First-principles data

## GaSr5 [P4/mmm]
PBEsol results
remark: doubtful
phonon-limited basal-plane resistivity at room temperature: 58.74 μΩ-cm
c-axis resistivity due to electron-phonon scattering at room temperature: 121.8 μΩ-cm
λ_e-ph: 0.232
electronic MFP λ_e (T = 300 K): 6.114 nm

## ordered Zr0.5Ti0.5B2 [P6/mmm], SL with (m, n) = (1, 1)
PBEsol results
remark: doubtful: two programs disagree under PBEsol
phonon-limited basal-plane resistivity at room temperature: 4.959 μΩ-cm
c-axis resistivity due to electron-phonon scattering at room temperature: 7.508 μΩ-cm
λ_e-ph: 0.107

## LiIr3 [P4/mmm], lattice parameters set to Ir3Zn values
PBEsol results
phonon-limited basal-plane resistivity at room temperature: 9.328 μΩ-cm
c-axis resistivity due to electron-phonon scattering at room temperature: 13.50 μΩ-cm
λ_e-ph: 0.338
electronic MFP λ_e (T = 300 K): 7.543 nm

## InPd5As [P4/mmm]
PBEsol results
phonon-limited basal-plane resistivity at room temperature: 14.01 μΩ-cm
c-axis resistivity due to electron-phonon scattering at room temperature: 8.470 μΩ-cm
λ_e-ph: 0.101
electronic MFP λ_e (T = 300 K): 31.62 nm

## Sc2P [P4/nmm], lattice parameters set to Sc2As values
r²SCAN results
phonon-limited basal-plane resistivity at room temperature: 38.34 μΩ-cm
c-axis resistivity due to electron-phonon scattering at room temperature: 281.4 μΩ-cm
λ_e-ph: 0.386
electronic MFP λ_e (T = 300 K): 3.239 nm

## PdHf2N [P63/mmc]
r²SCAN results
phonon-limited basal-plane resistivity at room temperature: 48.24 μΩ-cm
c-axis resistivity due to electron-phonon scattering at room temperature: 54.98 μΩ-cm
λ_e-ph: 0.635
electronic MFP λ_e (T = 300 K): 2.736 nm

## AgMgSr [I4/mmm]
r²SCAN results
phonon-limited basal-plane resistivity at room temperature: 11.72 μΩ-cm
c-axis resistivity due to electron-phonon scattering at room temperature: 36.70 μΩ-cm
λ_e-ph: 0.316
electronic MFP λ_e (T = 300 K): 10.86 nm

## Sn2Ag [I4/mcm], lattice parameters set to AgIn2 values
PBEsol results
phonon-limited basal-plane resistivity at room temperature: 15.38 μΩ-cm
c-axis resistivity due to electron-phonon scattering at room temperature: 14.09 μΩ-cm
λ_e-ph: 0.724
electronic MFP λ_e (T = 300 K): 7.161 nm

## Pt2Sc3Mg3 [P-62m]
r²SCAN results
phonon-limited basal-plane resistivity at room temperature: 33.38 μΩ-cm
c-axis resistivity due to electron-phonon scattering at room temperature: 45.00 μΩ-cm
λ_e-ph: 0.410
electronic MFP λ_e (T = 300 K): 4.816 nm

## AgAl4Si [R-3m]
r²SCAN results
phonon-limited basal-plane resistivity at room temperature: 13.64 μΩ-cm
c-axis resistivity due to electron-phonon scattering at room temperature: 43.67 μΩ-cm
λ_e-ph: 0.581
electronic MFP λ_e (T = 300 K): 8.656 nm

## Hf2CCd [R3m], lattice parameters set to Hf2CSn values
r²SCAN results
phonon-limited basal-plane resistivity at room temperature: 26.18 μΩ-cm
c-axis resistivity due to electron-phonon scattering at room temperature: 88.86 μΩ-cm
λ_e-ph: 0.473
electronic MFP λ_e (T = 300 K): 4.905 nm

## AlAu2Sr [R-3m], lattice parameters set to SrPt2Al values
r²SCAN results
phonon-limited basal-plane resistivity at room temperature: 7.992 μΩ-cm
c-axis resistivity due to electron-phonon scattering at room temperature: 73.18 μΩ-cm
λ_e-ph: 0.423
electronic MFP λ_e (T = 300 K): 10.02 nm

## GaIr2Ca2Si [P4mm]
r²SCAN results
phonon-limited basal-plane resistivity at room temperature: 31.57 μΩ-cm
c-axis resistivity due to electron-phonon scattering at room temperature: 42.48 μΩ-cm
λ_e-ph: 0.263
electronic MFP λ_e (T = 300 K): 6.727 nm

## WCoP2 [P63/mmc]
r²SCAN results
phonon-limited basal-plane resistivity at room temperature: 32.30 μΩ-cm
c-axis resistivity due to electron-phonon scattering at room temperature: 20.02 μΩ-cm
λ_e-ph: 0.461
electronic MFP λ_e (T = 300 K): 4.916 nm

## Sc3Zr [P4/mmm]
r²SCAN results
phonon-limited basal-plane resistivity at room temperature: 65.62 μΩ-cm
c-axis resistivity due to electron-phonon scattering at room temperature: 94.95 μΩ-cm
λ_e-ph: 0.717
electronic MFP λ_e (T = 300 K): 1.893 nm

## CuPtBa [P-6m2]
r²SCAN results
phonon-limited basal-plane resistivity at room temperature: 9.164 μΩ-cm
c-axis resistivity due to electron-phonon scattering at room temperature: 32.87 μΩ-cm
λ_e-ph: 0.161
electronic MFP λ_e (T = 300 K): 16.82 nm

## Ti2Hf [P-6m2]
r²SCAN results
phonon-limited basal-plane resistivity at room temperature: 63.98 μΩ-cm
λ_e-ph: 0.575
electronic MFP λ_e (T = 300 K): 2.689 nm

## Ga3N2As [I-4m2]
PBEsol results
remark: doubtful
phonon-limited basal-plane resistivity at room temperature: 87.18 μΩ-cm
c-axis resistivity due to electron-phonon scattering at room temperature: 157.7 μΩ-cm
λ_e-ph: 0.298
electronic MFP λ_e (T = 300 K): 9.964 nm

## Pt2Mg [P-62m]
r²SCAN results
phonon-limited basal-plane resistivity at room temperature: 7.190 μΩ-cm
c-axis resistivity due to electron-phonon scattering at room temperature: 11.50 μΩ-cm
λ_e-ph: 0.221
electronic MFP λ_e (T = 300 K): 14.04 nm

## In3PdIrTi3 [P-6]
r²SCAN results
phonon-limited basal-plane resistivity at room temperature: 163.5 μΩ-cm
c-axis resistivity due to electron-phonon scattering at room temperature: 100.7 μΩ-cm
λ_e-ph: 0.686
electronic MFP λ_e (T = 300 K): 2.056 nm

## InTi3 [I4/mmm]
PBEsol results
phonon-limited basal-plane resistivity at room temperature: 29.81 μΩ-cm
c-axis resistivity due to electron-phonon scattering at room temperature: 105.2 μΩ-cm
λ_e-ph: 0.328
electronic MFP λ_e (T = 300 K): 4.029 nm

## LaCuO3 [R-3c]
PBEsol results
phonon-limited basal-plane resistivity at room temperature: 26.55 μΩ-cm
c-axis resistivity due to electron-phonon scattering at room temperature: 24.74 μΩ-cm
λ_e-ph: 0.407
electronic MFP λ_e (T = 300 K): 7.246 nm

## ZnSr2Ba2 [P4/mmm]
r²SCAN results
phonon-limited basal-plane resistivity at room temperature: 109.5 μΩ-cm
c-axis resistivity due to electron-phonon scattering at room temperature: 91.21 μΩ-cm
λ_e-ph: 0.424
electronic MFP λ_e (T = 300 K): 3.462 nm

## RuTi2 [P4/mmm]
r²SCAN results
phonon-limited basal-plane resistivity at room temperature: 37.64 μΩ-cm
c-axis resistivity due to electron-phonon scattering at room temperature: 73.76 μΩ-cm
λ_e-ph: 0.853
electronic MFP λ_e (T = 300 K): 3.756 nm